We ran PBEsol on TaMo (space group No. 99) and found that its energy of formation is -0.2 eV per atom.

When NbPt (space group No. 123) is calculated with HSE06, the density of states within about 0.4 eV of the Fermi level is 0.434 states/eV per atom.

When U2N2ICl (space group No. 99) is calculated with PBEsol (remark: doubtful), the density of states within about 0.4 eV of the Fermi level is 1.477 states/eV per atom and the spin polarisation near the Fermi level is 93.12 %.

When In2HfO5 (space group No. 63) is calculated with HSE06, the volume is 14 Å³ per atom.

We ran PBEsol on a neutral Pd antisite on the Si site (PdSi) in Ti8PdSi2Sb4 (space group No. 5) (30-atom cell, from the pure elements) (remark: doubtful: it relaxed to a cell whose proportions differ from the given one's by over 8%) and found that its defect formation energy is 1.4 eV.

When NbCoSi (space group No. 189) is calculated with r2SCAN, the volume is 13 Å³ per atom.

We ran r2SCAN+SOC on a neutral Pt monovacancy (VPt) (site 2 of 3) in Ca2Pt4ZnSi3 (space group No. 115) (40-atom cell) and found that its density of states within about 0.4 eV of the Fermi level is 0.455 states/eV per atom.

When Ba3SeTe2 (space group P-3m1) is calculated with HSE06, the hole mass (harmonic mean over directions) is 0.453 m_e.

We ran r2SCAN on Ba4SbBr5 (space group No. 12) and found that its mean electron mass is 0.77 electron masses.

We ran PBEsol on MgSc2Au (space group No. 123) and found that its density of states within about 0.4 eV of the Fermi level is 0.733 states/eV per atom, its shear modulus (Hill average) is 48.41 GPa, its Young's modulus (Hill average) is 121.5 GPa, its elastic constant C11 is 154.4 GPa, its elastic constant C12 is 20.91 GPa and its elastic constant C13 is 68.04 GPa.

We ran revTPSS on WPt3CuAg (space group No. 139) and found that its volume is 15 Å³ per atom.

When a (100)-oriented surface of Pd2TeSe2S (space group No. 4) (18.3 Å film) is calculated with MS-PBEl, the density of states within about 0.2 eV of the Fermi level is 0.328 states/eV per atom.

When Si substituting for Nb (SiNb) in delta′-niobium nitride (space group No. 194) (1 in 18) is calculated with MACE-MPA-0 (machine-learned potential), the substitution energy is 3.9 eV.

When a neutral Na antisite on the Li site (NaLi) in NaLi2Sb (space group No. 225) (32-atom cell, from the pure elements) is calculated with optB86b-vdW (remark: doubtful: it includes the strain energy of another functional's geometry), the defect formation energy is 0.6 eV.

We ran PET-MAD-S 1.6 (machine-learned potential) on MgCdZn2Te4 (space group P3m1) and found that its energy of formation is -0.7 eV per atom.

When Cs2NbSeCl5 (space group No. 107) is calculated with MS2, the calculated smallest direct gap is 2.010 eV.

We ran LDA on Rb substituting for Cs (10-fold site) in CsPH (space group P1) (1 in 12) (remark: doubtful: it includes the strain energy of another functional's geometry) and found that its substitution energy is 0.2 eV.

We ran PBEsol on La3Co (space group Pnma) and found that its density of states within about 0.4 eV of the Fermi level is 1.164 states/eV per atom.

When CoNi3CuAl5 (space group P4mm) is calculated with PBEsol+DMFT, the largest lasting moment of a d shell in the paramagnet is 0.258 μB and the largest instantaneous moment of a d shell is 1.323 μB.

When a (11-20)-oriented surface of HfZrCTe (space group No. 164) (5.2 Å film) is calculated with r2SCAN, the work function is 3.9 eV.

When a neutral C monovacancy (VC) (next to 1 Mo, 2 Nb and 3 Ta) in Ta4NbMo2C7 (space group No. 8) (42-atom cell) is calculated with GAM, the density of states within about 0.4 eV of the Fermi level is 0.408 states/eV per atom.

We ran r2SCAN on Au substituting for Ag in KAgSe (space group P4/nmm) (1 in 8) and found that its substitution energy is 0.4 eV.

We ran PBEsol on Mg2InCuAl3Ge2 (space group Amm2) and found that its energy of formation is -0.1 eV per atom.

We ran HSE06 on Cd6SSe2Te3 (space group No. 115) and found that its calculated widest gap near the Fermi level is 1.319 eV and its calculated gap between filled and empty levels is 1.319 eV.

We ran PET-OMat-S (machine-learned potential) on Pd8AgZn2 (space group Immm) and found that its energy of formation is -0.2 eV per atom.

We ran HSE06 on Bi substituting for Sn (BiSn) in MoRh6Sn (space group No. 123) (1 in 4) and found that its density of states within about 0.4 eV of the Fermi level is 0.430 states/eV per atom.

We ran r2SCAN on a neutral Si monovacancy (VSi) (site 3 of 3) in Sn3Ge2Si3 (space group No. 156) (32-atom cell, from the pure elements) and found that its defect formation energy is -0.1 eV.

We ran PBEsol on a neutral In monovacancy (VIn) (site 5 of 5) in In5Al3As8 (space group No. 6) (32-atom cell, from the pure elements) (remark: doubtful) and found that its defect formation energy is 3.2 eV.

When a (110) thin film of HfPtNiIn (about 9 Å thick) is calculated with optB88-vdW, the calculated band gap is 0.0 eV.

When Cs substituting for Ba (CsBa) in BaAg2In2 (space group No. 67) (1 in 6) is calculated with HSE06, the substitution energy is 1.9 eV.

We ran PBEsol on Co7Cu (space group No. 44) and found that its bulk modulus is 232 GPa.

When a (110)-oriented surface of Ti8Ir2Ga (space group No. 12) (8.2 Å film) is calculated with EV93, the density of states within about 0.2 eV of the Fermi level is 1.109 states/eV per atom.